Simulation summary

- Ru2FeTa [P4/mmm]: r²SCAN calculated SOC-corrected band gap 0.00 eV
- CeSeSI2 [C2/m]: r²SCAN+rVV10 cell volume per atom 35 Å³ per atom
- In6LaCa5 [Cmmm]: r²SCAN spectral reflectance R(λ) at 450 nm 61 %, spectral reflectance R(λ) at 550 nm 58 %, spectral reflectance R(λ) at 633 nm 61 %, spectral reflectance R(λ) at 650 nm 62 %
- C5H5O4Cl [P-1]: r²SCAN+rVV10 hole effective mass at 19 degrees from the crystallographic a direction 4.0 mₑ, hole mass along an axis tilted 25° from [01−1] 8.2 mₑ, hole mass along an axis tilted 23° from [011] 21 mₑ
- SnAg2Pd9 [P4/mmm]: r²SCAN zz component of the Ag electric-field-gradient tensor in its principal axis system 0.48 ×10²¹ V/m², Ag-site field-gradient asymmetry parameter 0.00, zz component of the Sn electric-field-gradient tensor in its principal axis system -3.35 ×10²¹ V/m², Sn-site field-gradient asymmetry parameter 0.00
- FeW3 [Cmmm]: r²SCAN colour parameter L* 80, a* (CIELAB colour) 0.00, CIE 1976 b* coordinate 3, chroma (C*ab) 3
- Al3PtLu3Si2 [P-62m]: r²SCAN Drude plasma energy ħΩ_p 3.43 eV, r.m.s. Fermi speed 4.84 ×10⁵ m/s, ρλ 21.8 ×10⁻¹⁶ Ω m², smallest intraband plasma frequency 3.10 eV, Drude plasma energy (maximum over directions) 3.59 eV, ρλ product along the best axis 20.6 ×10⁻¹⁶ Ω m²
- MoZnF6 [C2/m]: r²SCAN+U density 4.02 g cm⁻³
- Na2MgZrS4 [P2/m]: r²SCAN avg. Bader vol. (Na) 9.0 Å3, avg. Bader vol. (Mg) 5.7 Å3, avg. Bader vol. (Zr) 12.4 Å3, avg. Bader vol. (S) 31.2 Å3
- AlMo2ScC2 [P63/mmc]: r²SCAN ΔHf -0.4 eV atom⁻¹
- ScCoZn2 [Cmcm]: r²SCAN 3d orbital population per Sc atom (occupied states) 2.2, centroid of the occupied Sc 3d PDOS (EF = 0) -1.99 eV, 3d orbital population per Co atom (occupied states) 8.1, centroid of the occupied Co 3d PDOS (EF = 0) -1.92 eV, 3d orbital population per Zn atom (occupied states) 10, centroid of the occupied Zn 3d PDOS (EF = 0) -7.34 eV
- Sn3InMg4Ba2 [P-4m2]: r²SCAN Drude plasma energy ħΩ_p 3.56 eV, r.m.s. Fermi speed 6.90 ×10⁵ m/s, ρλ 32.2 ×10⁻¹⁶ Ω m², smallest intraband plasma frequency 0.79 eV, Drude plasma energy (maximum over directions) 4.32 eV, ρλ product along the best axis 22.4 ×10⁻¹⁶ Ω m²